Simulation summary

According to optB88-vdW//rev-vdW-DF2, an adsorbed (CH3)3CN layer on N-terminated ε-phase TaN(10-11) (1.12 nm² cell) (remark: not checked against measurements) has a mean formation energy per adsorbate (0.9 per nm², against CH4(g), NH3(g) and H2(g)) of 0.38 eV, a mean formation energy per adsorbate (1.8 per nm², against CH4(g), NH3(g) and H2(g)) of 0.39 eV, a mean formation energy per adsorbate (2.7 per nm², against CH4(g), NH3(g) and H2(g)) of 0.51 eV and a mean formation energy per adsorbate (3.6 per nm², against CH4(g), NH3(g) and H2(g)) of 0.58 eV.
According to r2SCAN+rVV10//rev-vdW-DF2, N(CH3)2 adlayer on the Al/Rh-terminated RhAl(110) surface (1.01 nm² cell) (remark: not checked against measurements; at best metastable in rev-vdW-DF2; a forced packing, past saturation; may be far too high, as forms that rebuild the surface were set aside) has a mean formation energy per adsorbate (7.9 per nm², against CH4(g), NH3(g) and H2(g)) of 3.32 eV.
At the optB88-vdW//rev-vdW-DF2 level, an adlayer of MoCp on Si-terminated hexagonal MoSi2(10-11) (1.78 nm² cell) (remark: not checked against measurements) shows a mean formation energy per adsorbate (0.6 per nm², against Mo(s), CH4(g) and H2(g)) of 4.26 eV, a mean formation energy per adsorbate (1.1 per nm², against Mo(s), CH4(g) and H2(g)) of 4.31 eV and a mean formation energy per adsorbate (1.7 per nm², against Mo(s), CH4(g) and H2(g)) of 4.33 eV.
According to optB88-vdW//rev-vdW-DF2, an adlayer of atomic H on Ir(111) (1.03 nm² cell) has a mean formation energy per adsorbate (15.5 per nm², against H2(g)) of -0.40 eV, a mean formation energy per adsorbate (17.4 per nm², against H2(g)) of -0.36 eV, a mean formation energy per adsorbate (21.3 per nm², against H2(g)) of -0.29 eV and a mean formation energy per adsorbate (23.3 per nm², against H2(g)) of -0.25 eV.
At the RPBE//rev-vdW-DF2 level, a homoepitaxial Mo adatom layer on Mo(111) (1.2 nm² cell) (remark: not checked against measurements; a forced packing, past saturation) shows a mean formation energy per adsorbate (18.3 per nm², against Mo(s)) of 0.25 eV.
According to r2SCAN+rVV10//rev-vdW-DF2, an adlayer of NH2 on Al-terminated θ-CuAl2(001) (1.46 nm² cell) (remark: not checked against measurements; the surface itself rearranges; at best metastable in rev-vdW-DF2; may be far too high, as forms that rebuild the surface were set aside) has a mean formation energy per adsorbate (14.4 per nm², against NH3(g) and H2(g)) of -0.69 eV.
At the rev-vdW-DF2 level, atomic carbon adsorbed as a layer on Si-terminated Mo3Si(110) (1.35 nm² cell) (remark: not checked against measurements; the surface itself rearranges) shows a mean formation energy per adsorbate (8.9 per nm², against CH4(g) and H2(g)) of 1.97 eV, a mean formation energy per adsorbate (9.6 per nm², against CH4(g) and H2(g)) of 2.00 eV, a mean formation energy per adsorbate (10.3 per nm², against CH4(g) and H2(g)) of 2.04 eV, a mean formation energy per adsorbate (11.1 per nm², against CH4(g) and H2(g)) of 2.06 eV and a mean formation energy per adsorbate (12.6 per nm², against CH4(g) and H2(g)) of 2.13 eV.
According to optB88-vdW//rev-vdW-DF2, P adatom overlayer on Ru(0001) (1.02 nm² cell) (remark: at best metastable in rev-vdW-DF2; a forced packing, past saturation) has a mean formation energy per adsorbate (16.7 per nm², against PH3(g) and H2(g)) of -0.92 eV and a mean formation energy per adsorbate (17.7 per nm², against PH3(g) and H2(g)) of -0.81 eV.